Calculated properties

[Ce(C2O4)(OH)(H2O)4] (solvent: water), capped trigonal prismatic, doublet, ligand bound by 2 carboxyl O; ligand, in any protonation state: oxalate by B3LYP-D4/C-PCM with 12 explicit outer waters -> mean bond length from Ce to the ligand's carboxyl O 2.482 Å, mean bond length from Ce to hydroxide 2.330 Å, mean bond length from Ce to water 2.604 Å, number of hydrogen bonds donated to the outer waters 9, number of hydrogen bonds accepted from the outer waters 7
aqueous [Ce(C2O4)(H2O)6]²⁺, square antiprismatic, singlet, ligand bound by 2 carboxyl O; ligand, in any protonation state: oxalate by B3LYP-D4/C-PCM with 12 explicit outer waters -> mean bond length from Ce to the ligand's carboxyl O 2.320 Å, mean bond length from Ce to water 2.436 Å, number of hydrogen bonds donated to the outer waters 11, number of hydrogen bonds accepted from the outer waters 4
[Ce(C4H4O6)(H2O)6]+ in water, dodecahedral, doublet, ligand bound by 2 carboxyl O, protonated at alcohol O ×2; ligand, in any protonation state: L-tartrate by B3LYP-D4/C-PCM with 12 explicit outer waters -> mean bond length from Ce to the ligand's carboxyl O 2.544 Å, mean bond length from Ce to water 2.603 Å, number of hydrogen bonds donated to the outer waters 10, number of hydrogen bonds accepted from the outer waters 9